interstitial H in amorphous In-Ga-Mg oxide (In:Ga:Mg = 1:1:1), charge -1, as a hydroxyl whose O is bonded to Ga at 1.85 Å, Mg at 2.21 Å, Mg at 2.57 Å, with the next O 1.74 Å from H by r2SCAN meta-GGA (remark: a learned potential made the glass; this method's wavenumbers just missed their lab check) -> harmonic O–H stretch wavenumber 3377 cm⁻¹, R_O-H 0.981 Å, H Bader charge 0.62 e
hydrogen interstitial defect in amorphous In-Al-Zn oxide of metal composition In:Al:Zn = 3:1:2, q = -1, H attached to an O that binds In at 2.20 Å, 2.29 Å and 2.63 Å, with the second-nearest O 2.33 Å from H by r2SCAN meta-GGA (remark: a learned potential made the glass; this method's wavenumbers just missed their lab check) -> harmonic O–H stretch wavenumber 3556 cm⁻¹, R_O-H 0.977 Å, H Bader charge 0.58 e
interstitial H in amorphous In-Sc oxide (In:Sc = 5:1), charge -1, as a hydroxyl whose O is bonded to In at 2.17 Å, Sc at 2.17 Å, In at 2.62 Å, with the next O 2.19 Å from H by r2SCAN meta-GGA (remark: a learned potential made the glass; this method's wavenumbers just missed their lab check) -> harmonic O–H stretch wavenumber 3712 cm⁻¹, R_O-H 0.966 Å, H Bader charge 0.53 e
interstitial H in amorphous In2O3 (in cells of 150 atoms), charge -1, as a hydroxyl whose O is bonded to In at 2.10 Å, In at 2.19 Å, with the next O 1.69 Å from H by r2SCAN meta-GGA (remark: a learned potential made the glass; this method's wavenumbers just missed their lab check) -> harmonic O–H stretch wavenumber 3320 cm⁻¹, R_O-H 0.982 Å, H Bader charge 0.58 e
H_i in a-In-Sn-O (In:Sn = 5:1), q = -1, H attached to an O that binds In at 2.22 Å, 2.22 Å and 2.49 Å, with the second-nearest O 1.59 Å from H by r2SCAN meta-GGA (remark: a learned potential made the glass; this method's wavenumbers just missed their lab check) -> harmonic O–H stretch wavenumber 2796 cm⁻¹, R_O-H 1.012 Å, H Bader charge 0.60 e
H_i in a-In-Sn-O (In:Sn = 9:1), q = +1, H attached to an O that binds In at 2.27 Å, 2.28 Å and 2.29 Å, with the second-nearest O 1.63 Å from H by r2SCAN meta-GGA (remark: a learned potential made the glass; this method's wavenumbers just missed their lab check) -> harmonic O–H stretch wavenumber 3043 cm⁻¹, R_O-H 0.997 Å, H Bader charge 0.60 e
H_i in a-Sn-Zn-O (Sn:Zn = 2:1), Q = +1, μ_3-hydroxo, r(Zn–O) = 2.07, 2.22 Å, r(Sn–O) = 2.15 Å, shortest r(H···O′) = 2.26 Å by r2SCAN meta-GGA (remark: a learned potential made the glass; this method's wavenumbers just missed their lab check) -> harmonic O–H stretch wavenumber 3648 cm⁻¹, R_O-H 0.970 Å, H Bader charge 0.58 e
H_i in a-In-Mg-O (In:Mg = 5:1), Q = +1, μ_3-hydroxo, r(In–O) = 2.23, 2.36 Å, r(Mg–O) = 2.35 Å, shortest r(H···O′) = 2.21 Å by r2SCAN meta-GGA (remark: a learned potential made the glass; this method's wavenumbers just missed their lab check) -> harmonic O–H stretch wavenumber 3584 cm⁻¹, R_O-H 0.975 Å, H Bader charge 0.57 e
H_i in a-In-Ga-O (In:Ga = 3:1), q = +1, H attached to an O that binds In at 2.12 Å, 2.38 Å and 2.51 Å, with the second-nearest O 1.72 Å from H by r2SCAN meta-GGA (remark: a learned potential made the glass; this method's wavenumbers just missed their lab check) -> harmonic O–H stretch wavenumber 3126 cm⁻¹, R_O-H 0.993 Å, H Bader charge 0.61 e
H_i in a-In-La-O (In:La = 5:1), -1 charge state, OH with O bonded to In×2 (2.13/2.25 Å) and La (2.49 Å), d(H···O) = 1.72 Å to the next O by r2SCAN meta-GGA (remark: a learned potential made the glass; this method's wavenumbers just missed their lab check) -> harmonic O–H stretch wavenumber 3229 cm⁻¹, R_O-H 0.987 Å, H Bader charge 0.61 e
H_i in a-In-W-O (In:W = 14:1), q = -1, H attached to an O that binds In at 2.18 Å, 2.20 Å and 2.63 Å, with the second-nearest O 1.73 Å from H by r2SCAN meta-GGA (remark: a learned potential made the glass; this method's wavenumbers just missed their lab check) -> harmonic O–H stretch wavenumber 3231 cm⁻¹, R_O-H 0.988 Å, H Bader charge 0.60 e
H_i in a-In-Ti-O (In:Ti = 5:1), q = -1, hydroxyl site: O coordinated by Ti (2.12 Å), In (2.17 Å), In (2.20 Å), next O 1.46 Å away from H by r2SCAN meta-GGA (remark: a learned potential made the glass; this method's wavenumbers just missed their lab check) -> harmonic O–H stretch wavenumber 2696 cm⁻¹, R_O-H 1.013 Å, H Bader charge 0.61 e